Calculated properties

## β-Ga₂O₃ (010) surface without adsorbates, Si atom (in SiH2; bonded to 2 H, and to 2 O of the surface) of reacted SiH2Cl2 (split into SiH2 (on O) and 2 × Cl (on Ga)), coverage 0.73 per nm²
r2SCAN+rVV10 results
remark: the surface is metastable, as it has a lower form; other products may be lower
minimum Si–H bond length: 1.46 Å
largest bonded Si–H distance: 1.48 Å
shortest Si–O bond length to the surface: 1.66 Å
maximum Si–O bond distance to the substrate: 1.70 Å
height relative to the topmost heavy atom of the surface before adsorption: 1.1 Å

## adsorbate-free Cu(111), Si atom (bonded to 3 H and N, and to 2 Cu of the surface) of intact adsorbed SiH3(NMe2), coverage 1.14 per nm²
r2SCAN+rVV10 results
minimum Si–H bond length: 1.49 Å
largest bonded Si–H distance: 1.67 Å
Si-N bond distance: 1.79 Å
Si–Cu(surf) bond length: 2.32 Å
height relative to the topmost heavy atom of the surface before adsorption: 2.0 Å

## hydroxylated m-ZrO₂(-111) slab with 4.5 bridge-bonded OH per nm² of surface, Si atom (bonded to 3 H and Si) of intact adsorbed Si2H6, coverage 0.75 per nm²
r2SCAN+rVV10 results
remark: a bond of the surface opens
minimum Si–H bond length: 1.49 Å
largest bonded Si–H distance: 1.51 Å
bond distance R(Si–Si): 2.38 Å
height relative to the topmost heavy atom of the surface before adsorption: 1.7 Å

## HfO₂ (amorphous, 6.7 surface OH per nm²), Si atom (bonded to 2 H, and to 2 O and 2 Hf of the surface) of intact adsorbed SiH2, coverage 0.84 per nm²
r2SCAN+rVV10 results
remark: one small patch, and a learned potential made the glass; at best metastable, as a reacted form is lower; a bond of the surface opens
minimum Si–H bond length: 1.48 Å
largest bonded Si–H distance: 1.66 Å
shortest Si–O bond length to the surface: 1.75 Å
maximum Si–O bond distance to the substrate: 1.86 Å
shortest Si–Hf bond length to the surface: 2.61 Å
maximum Si–Hf bond distance to the substrate: 2.67 Å